* orthorhombic LiNi₂O₄ [No. 74], element: Li: r2SCAN+U hull distance of the fully Li-depleted structure 139 meV/atom
* orthorhombic LiMgFeF₆ [No. 65], element: Li: r2SCAN+U hull distance of the fully Li-depleted structure 91 meV/atom
* monoclinic LiMn₃O₆ [No. 12], element: Li: r2SCAN+U hull distance of the fully Li-depleted structure 52 meV/atom
* Li2Fe2(SO4)2F3 [R3], element: Li: r2SCAN+U hull distance of the fully Li-depleted structure 73 meV/atom
* monoclinic Li₃Co₂(PO₄)(P₂O₇) [No. 5], element: Li: r2SCAN+U hull distance of the fully Li-depleted structure 89 meV/atom
* LiFe(SO4)F2 [P-1], element: Li: r2SCAN+U hull distance of the fully Li-depleted structure 167 meV/atom
* monoclinic LiNiVF₇ [No. 5], element: Li: r2SCAN+U hull distance of the fully Li-depleted structure 54 meV/atom
* LiCuVO4 [Imma], element: Li: r2SCAN+U hull distance of the fully Li-depleted structure 76 meV/atom
* monoclinic LiMgRhCl₆ [No. 13], element: Li: DFT-r2SCAN hull distance of the fully Li-depleted structure 100 meV/atom
* LiMgFeV2O8 [Cm], element: Li: r2SCAN+U hull distance of the fully Li-depleted structure 85 meV/atom
* monoclinic LiFe(AsO₄)Cl [No. 11], element: Li: r2SCAN+U hull distance of the fully Li-depleted structure 183 meV/atom